DFT results

Crystal, Case, Functional, Remark, Result
Al(N(CH3)2) adsorbed on Al/Ni-terminated NiAl(110) precovered with 7.5 Cl per nm², 0.94 nm² of surface per periodic cell, rev-vdW-DF2, -, nearest surface Ni distance from adsorbate Al 2.39 angstrom; minimum Al-Al bond length between adsorbate and surface 3.09 angstrom; aluminum–nitrogen bond length in the adsorbate 1.81 angstrom; carbon–nitrogen bond length in the adsorbate 1.45 angstrom
Al(N(CH3)3) adsorbed on Ni(111), -, rev-vdW-DF2, -, nearest surface Ni distance from adsorbate Al 2.26 angstrom; aluminum–nitrogen bond length in the adsorbate 2.03 angstrom; max. C-N bond length (adsorbate) 1.49 angstrom
"AlMe2(OiPr) adsorbed on bare NiSi(010), in the setting Pnma, whose b is the shortest axis", "not dissociated, surface concentration 0.44E14 cm-2", r²SCAN+rVV10, "the thin slab distorts; the surface is metastable, as it has a lower form; at best metastable, as a reacted form is lower in r2SCAN+rVV10", minimum Al-Ni distance between adsorbate Al and surface Ni 2.40 angstrom; minimum C-Ni distance between adsorbate C and surface Ni 2.30 angstrom; minimum O-Si distance between adsorbate O and surface Si 1.75 angstrom; largest Δd(Al-O) on adsorption 0.206 angstrom; largest Δd(Al-C) on adsorption 0.084 angstrom; largest Δd(C-O) on adsorption 0.060 angstrom